Simulation summary

underdense amorphous InGaZnO$_{4}$ of density 5.53 g/cm³, Zn atom (bonded to 3 O; 3.27 Å from the defect) at an O vacancy (charge 0; the missing O was bonded to 1 Ga and 3 Zn; nearest metals Zn at 1.7 Å, Ga at 1.8 Å, Zn at 2.2 Å, Zn at 3.3 Å and Zn at 3.5 Å) by DFT-r2SCAN (remark: not checked against measurements; a learned potential made the glass; with the core hole its sign may differ) => Zn 1s BE shift (initial state only) vs. mean Zn BE of the defect-free film 0.87 eV, Zn 1s BE shift (initial state only, same atom, defective minus pristine) -0.24 eV
amorphous InGaZnO_x (In/Ga/Zn molar ratio 1/3/6), 84 O atoms, defect-free, quenched sample 3 by DFT-r2SCAN (remark: not checked against measurements; a learned potential made the glass) => average initial-state O 1s binding energy shift of the 8 atoms coordinated by 1 In, 1 Ga and 2 Zn relative to the overall O average 0.10 eV, average initial-state O 1s binding energy shift of the 3 atoms bonded to 1 In and 2 Zn, relative to the average over all O atoms -0.28 eV, average initial-state O 1s binding energy shift of the 9 atoms bonded to 1 In and 3 Zn, relative to the average over all O atoms -0.18 eV, average initial-state chemical shift in O 1s binding energy for the 3 sites that are 3-fold coordinated by zinc, referenced to the mean over all oxygen sites -0.43 eV, average initial-state chemical shift in O 1s binding energy for the 3 sites that are 4-fold coordinated by zinc, referenced to the mean over all oxygen sites -0.18 eV
amorphous SiO$_{2}$ with 4.1×10¹⁴ OH/cm², reaction O-H* + HfCl4 → O-HfCl3* + HCl at a full inhibitor layer of butyltrihydroxysilane (bound by Si(nBu)(OH)3 + H* → SiC4H11O2* + H2O; 2.8 per nm²), less one molecule per cell,, 1.45 nm² cell, gas at 10 Pa by transition-state theory on ωB97M-V//r2SCAN+rVV10 (remark: not checked against measurements; one patch of a glass that a learned potential made; the slab has a lower form; the top may be a constrained point on the way into the layer; with estimated vibrations) => Arrhenius activation energy referenced to the adsorbed state at 250 °C 0.68 eV, decadic logarithm of the rate coefficient in s⁻¹ for reaction out of the adsorbed state at 250 °C 6.6, lg(k$_{rev}$/s⁻¹), T = 250 °C 8.5, log10 of the reaction probability per impingement at T = 250 °C 0.0
silicon, pair made of a substitutional gallium dopant and a substitutional tin dopant, charge 0, spin 1/2, about C3v symmetry, nucleus: Si with 3 Si at 2.34 to 2.35 Å and 1 Sn at 2.53 Å, 2.53 Å from the atom with the most spin, mean of 3 alike by DFT-HSE06 (remark: probably depends on the cell's size; the isotropic part lacks core polarization) => weakest principal silicon-29 hyperfine coupling -4.59 MHz, ²⁹Si principal hyperfine coupling constant (intermediate in magnitude) 5.89 MHz, largest-magnitude principal value of the ²⁹Si hyperfine tensor 6.94 MHz
m-hafnium oxide, interstitial titanium, charge +2, atom: Hf with 7 O at 2.07 to 2.25 Å and 1 Ti at 2.53 Å, 2.5 Å from the defect by PBEsol ΔSCF on r2SCAN geometries (remark: such values missed their lab check, which had only other elements; the ground state's spin is unsure; the frozen core may make Hf's shifts 10 to 20% too large; less sure, as charge may have moved towards the hole) => Hf 4f core-level shift relative to the perfect crystal -0.40 eV
gaseous MoCl4, name: molybdenum tetrachloride by ωB97M-V//ωB97X-D3(BJ) => spin multiplicity of the ground state 3
gas-phase reaction AsH2(NiPr2) → AsH2 + NiPr2 by PBE0-D3(BJ) => As-N bond length to the leaving ligand in the reactant 1.841 Å, sum of Wiberg-Mayer bond orders to the leaving ligand 0.94, relaxed force constant of the bond that breaks 298 N/m, net Bader charge on the leaving group in the reactant -0.46 e, electronic bond dissociation energy without fragment relaxation 240 kJ/mol
NH$_{3}$/Ir(111) (methylcyclopentadienyl precoverage 1.2 nm⁻²), 1.61 nm² cell by RPBE//rev-vdW-DF2 (remark: the same calculation in rev-vdW-DF2 missed its lab check on clean surfaces) => surface binding energy of the adsorbate, E$_{b}$ (negative if bound) -0.50 eV
As-site-doped GaAs (F-43m) with 8.1×10²⁰ C atoms per cm³ (3.7% of that sublattice), periodic array of neutral dopants, at the undoped r2SCAN lattice, no spin-orbit coupling by HSE06 on r2SCAN geometries (remark: not checked against measurements) => Fermi level position below the valence band maximum 0.250 eV, Fermi level position below the conduction band minimum 1.314 eV
Ru(C$_{2}$H$_{4}$)(CO) + CO⁺ product channel in the gas-phase dissociation of Ru(C$_{2}$H$_{4}$)(CO)$_{2}$⁺ by ωB97M-V//ωB97X-D3(BJ) (remark: not checked against measurements; unsure, as CCSD(T) disagrees; a ground state's spin is unsure) => ΔE$_{diss}$(0 K) 8.98 eV
surface reaction NH$_{2}$_ads → NH_ads + H_ads on single-crystal W(110) by harmonic transition-state theory on r2SCAN+rVV10//rev-vdW-DF2 (remark: the same calculation in rev-vdW-DF2 missed its lab check on barriers) => log10(k$_{1}$/s⁻¹), forward step, T = 200 °C 9.7, log10(k$_{1}$/s⁻¹), forward step, T = 300 °C 10.3, log10(k$_{1}$/s⁻¹), forward step, T = 400 °C 10.8, log10 of the reverse reaction rate per site in s⁻¹ at unit coverages and 300 °C -1.1
Ge-substituted ZrO$_{2}$ with the tetragonal P42/nmc structure and an Ge cation fraction of 25%, stress-free, one quasi-random Zr24Ge8O64 cell by DFT-r2SCAN (remark: not checked against measurements; the tetragonal cell is distorted, and is tetragonal only on average) => orientationally averaged ε$_{∞}$ 4.78
α-gallium oxide [R-3c], gallium-site yttrium, with the pure elements as reservoirs by DFT-HSE06 (remark: a hybrid suits this metal reservoir poorly; not checked against measurements) => defect formation enthalpy with the Fermi energy at midgap -3.18 eV, thermodynamically stable charge state at E$_{F}$ = E$_{VBM}$ + E$_{g}$/2 0.00 e, formation energy at the VBM for charge state +2 -3.99 eV, formation energy at the VBM for charge state 0 -3.18 eV
N on O's site in amorphous In-Zn oxide (In:Zn = 1:2), at an O site originally bonded to Zn at 1.88 Å, Zn at 1.92 Å, Zn at 1.94 Å, Zn at 2.12 Å, Fermi level at the conduction band minimum, against ½N2 and ½O2 by DFT-r2SCAN (remark: a learned potential made the glass; not checked against measurements, and a related check on crystals missed; one site in one model) => formation energy of the defect in the +1 charge state 4.98 eV
isolated neutral Ni–Tc atom pair, lowest electronic state found, head-on collision, by centre-of-mass energy by scalar-relativistic ωB97M-V (remark: not checked against measurements) => classical turning point at 1 eV 1.742 Å, classical turning point at 3 eV 1.647 Å, classical turning point at 10 eV 1.460 Å, classical turning point at 30 eV 1.253 Å, classical turning point at 100 eV 1.017 Å, classical turning point at 300 eV 0.805 Å
Cu [Fm-3m], Ag migration by the vacancy mechanism, on Cu's site, paired with a vacancy of Cu by DFT-r2SCAN (remark: this method missed its lab check on differences between solutes) => activation energy of diffusion with equilibrium vacancies 1.80 eV, Q at fixed vacancy concentration 0.64 eV
silicon nitride, N PKA, β-Si3N4 structure, off the threefold axes, bonded to 3 Si, 182-atom cell at 0 K, kicked about 3° off the line of one of its bonds, away from that neighbour, 54° from pointing at a bonded neighbour, 93° from the c axis, on a line that passes 0.2 Å from the N atom 4.2 Å ahead, one trajectory after a recoil of 20.6 eV by PBEsol on r2SCAN geometries (remark: not checked against measurements) => maximum potential energy along the trajectory relative to the perfect crystal 15.22 eV
reaction Ru(CH3C(CH)CHC(CH2)CH3)(dmpd)* → Ru(dmpd)* + CH3C(CH)CHC(CH2)CH3* on Ru(0001), dmpd: 2,4-dimethylpentadienyl by harmonic transition-state theory on r2SCAN+rVV10//rev-vdW-DF2 (remark: the same calculation in rev-vdW-DF2 missed its lab check on barriers) => log10(k$_{1}$/s⁻¹), forward step, T = 200 °C 8.6, log10(k$_{1}$/s⁻¹), forward step, T = 300 °C 9.5, log10(k$_{1}$/s⁻¹), forward step, T = 400 °C 10.2, log10 of the reverse reaction rate per site in s⁻¹ at unit coverages and 300 °C 4.2
heavily gallium-doped 3C-SiC (F-43m) with 0.926% silicon-site substitution (4.5×10²⁰ cm⁻³), periodic array of neutral dopants, at the undoped r2SCAN lattice, no spin-orbit coupling by DFT-r2SCAN (remark: not checked against measurements) => impurity scattering potential for holes (rms matrix element times cell volume) at q = 0.48 Å⁻¹ and 0.05 eV from the valence band edge 71 eV Å³
4H-SiC(0001), with one OH on each top Si atom, tricarbonyl(trimethylenemethane)ruthenium adsorbed, 0.98 nm² cell by r2SCAN+rVV10 (remark: on the hexagonally stacked one of this polytype's two terraces) => Δμ per cell on adsorption (positive for positive end outward) 0.06 e Å, zero-point vibrational energy correction to E$_{ads}$ 0.02 eV, adsorption entropy ΔS$_{ads}$ at 250 °C and 1 bar, harmonic approximation -172 J/(mol K)
hydroxylated monoclinic ZrO$_{2}$(-111) with 4.5 bridging OH nm⁻², reaction O-[C3H9Si]* + MoO2Cl2 → O-MoO2Cl* + [C3H9Si]Cl at a full inhibitor layer of (dimethylamino)trimethylsilane (bound by SiMe3(NMe2) + H* → SiC3H9* + C2H7N; 3.0 per nm²), 1.33 nm² cell by ωB97M-V//r2SCAN+rVV10 (remark: not checked against measurements; the top may be a constrained point on the way into the layer) => E$_{TS}$ − E(separated reactants) 0.55 eV
bare (111) surface of Cu$_{2}$O, ordered monolayer of the sulfonic acid C12H26O3S (R-SO3H → RSO3* + H*, R = dodecyl, H* on a surface anion), 3.23 molecules per nm², 1 per cell by rev-vdW-DF2 (remark: not checked against measurements; a non-stoichiometric surface may be more stable; includes a rearrangement of the surface) => ΔE$_{rxn}$ per molecule (vs uncoated surface + gas, negative if favourable) -2.95 eV, grafting energy per unit area from the vapour onto the ungrafted surface (negative = favourable) -9.5 eV/nm²
3.0×10²¹ cm⁻³ N-doped SiC (polytype 4H, P63mc, C-site dopant fraction 6.25%), periodic array of neutral dopants, site beside 4 Si (quasi-cubic), at the undoped r2SCAN lattice, site symmetry 3m, no spin-orbit coupling by HSE06 on r2SCAN geometries (remark: not checked against measurements; another form is close in energy, and other methods may prefer it) => electron Fermi energy (E$_{F}$ − E$_{c}$) with the donors replaced by host atoms and their electrons compensated by jellium 0.561 eV
gaseous SnMe(vinyl)⁻, doublet, anion of: methyl(vinyl)tin by ωB97X-D3(BJ) => ZPE 2.056 eV
Rh7B3 [P63mc], r2SCAN structure by DFT-HSE06 => ρ₀λ product along a (constant mean free path approximation) 14.4 ×10⁻¹⁶ Ω m², resistivity–mean free path product for transport along c, constant-λ approximation 15.2 ×10⁻¹⁶ Ω m², product of bulk resistivity and electron mean free path ρ$_{0λ}$ (constant λ, conductivity averaged over directions) 14.6 ×10⁻¹⁶ Ω m²
electron-induced ion-pair dissociation of gaseous AgCl(CO) into CO⁺ and AgCl⁻ by PBE0-D3(BJ)//ωB97X-D3(BJ) (remark: not checked against measurements) => thermodynamic threshold (T = 0 K) 13.61 eV
bare C54-TiSi2(001), surface Ti atom (bonded to H and 7 Si, and to C and Ga of the adsorbate; level with the adsorbate-free surface's top heavy atom) beside reacted GaEt3 (split into C4H10Ga (on Si and Ti) and C2H5 (on Si and Ti)), coverage 0.64 per nm² by r2SCAN ΔSCF on r2SCAN+rVV10 geometries (remark: its lab check passed, but had no case like this; the thin slab distorts; the surface is metastable, as it has a lower form; other products may be lower) => XPS chemical shift of Ti 2p3/2 from the substrate component 0.48 eV, initial-state Ti 2p3/2 chemical shift referenced to the substrate signal 0.85 eV, final-state contribution to the Ti 2p3/2 core-level shift relative to the substrate peak -0.37 eV
H-terminated Si(001)-(2×1) except at the reaction site, reaction Si2H6(g) → SiH3* + SiH3* (dissociative adsorption; SiH3 goes to the Si atom and SiH3 to the Sn atom) at the two atoms of one dimer (bare Si and bare Sn), 2.36 nm² cell by transition-state theory on HSE06-D3(BJ)//r2SCAN+rVV10 (remark: r2SCAN+rVV10 missed its lab check on barriers; one fragment hasn't reached its own site) => log10 of the reaction rate per free site in s⁻¹ from the gas at 1 Torr and 400 °C 3.2, log10 of the reaction rate per free site in s⁻¹ from the gas at 1 Torr and 600 °C 2.9, log10 of the reaction rate per free site in s⁻¹ from the gas at 1 Torr and 800 °C 2.7, log10 of the reaction rate per free site in s⁻¹ from the gas at 1 Torr and 1000 °C 2.7, log k (base 10, s⁻¹) referenced to the adsorbed state, T = 400 °C 9.2, log k (base 10, s⁻¹) referenced to the adsorbed state, T = 600 °C 9.9
hydrogen at the Σ9 (114)[1-10] symmetric tilt grain boundary in fcc rhodium, one solute atom per 1.23 nm² by DFT-PBEsol (remark: only its sign in r2SCAN was checked against measurements; the fracture surfaces are metastable) => Rice-Wang change in work of separation per solute atom, solute left in its as-cleaved position (negative if embrittling) -0.64 eV
the gas-phase dissociative ionization e⁻ + BiCl3 → BiCl2⁺ + Cl + 2 e⁻ by ωB97M-V//ωB97X-D3(BJ) (remark: not checked against measurements) => thermodynamic threshold (T = 0 K) 11.43 eV
gas-phase dissociative ionization e⁻ + Si(tBu)F2 → Si(tBu)F + F⁺ + 2 e⁻ by CCSD(T)//ωB97X-D3(BJ) (remark: not checked against measurements) => thermodynamic threshold (T = 0 K) 22.55 eV
the reaction CoCl2* + Si* → CoCl* + SiCl* on Co(0001) by RPBE//rev-vdW-DF2 (remark: the saddle is only one stage's, and another may be higher; DFT didn't follow the whole path) => activation energy relative to the separately adsorbed reactants 0.15 eV